First-principles data

DFT (r2SCAN) run on RuAl (Pm-3m), I trapped at a vacancy of Ru (remark: not checked against measurements; the lowest interstitial has a host atom off its site, which may take a high barrier to reach; the small cell strains the interstitial, raising its energy) finished: log10 of the vacancy concentration per host atom required to trap 50% of the I at 100 °C = -84.3, log10 of the vacancy concentration per host atom required to trap 50% of the I at 400 °C = -46.6, log10 of the vacancy concentration per host atom required to trap 50% of the I at 800 °C = -29.1
DFT (r2SCAN) run on tetragonal dititanium nitride (Ti₂N) (P4₂/mnm, tetragonal), I bound to the Ti vacancy (remark: not checked against measurements; the lowest interstitial has a host atom off its site, which may take a high barrier to reach; in the undisturbed crystal it would dissolve less, bind to vacancies more strongly and perhaps move faster; the small cell strains the interstitial, raising its energy) finished: log10 of the vacancy concentration per host atom required to trap 50% of the I at 100 °C = -74.0, log10 of the vacancy concentration per host atom required to trap 50% of the I at 400 °C = -41.2, log10 of the vacancy concentration per host atom required to trap 50% of the I at 800 °C = -26.1
RPBE on rescaled r²SCAN geometries run on orthorhombic titanium disilicide (TiSi₂) (Fddd, orthorhombic), I bound to the Ti vacancy (remark: not checked against measurements; the small cell strains the interstitial, raising its energy) finished: log10 of the vacancy concentration per host atom required to trap 50% of the I at 100 °C = -34.3, log10 of the vacancy concentration per host atom required to trap 50% of the I at 400 °C = -19.4, log10 of the vacancy concentration per host atom required to trap 50% of the I at 800 °C = -12.5
RPBE on rescaled r²SCAN geometries run on hexagonal tantalum nitride (TaN) (P6̄2m, hexagonal), I bound to the N vacancy (remark: not checked against measurements; the small cell strains the interstitial, raising its energy; the small cell strains the trapped impurity, raising its energy) finished: log10 of the vacancy concentration per host atom required to trap 50% of the I at 100 °C = -42.5, log10 of the vacancy concentration per host atom required to trap 50% of the I at 400 °C = -23.5, log10 of the vacancy concentration per host atom required to trap 50% of the I at 800 °C = -14.6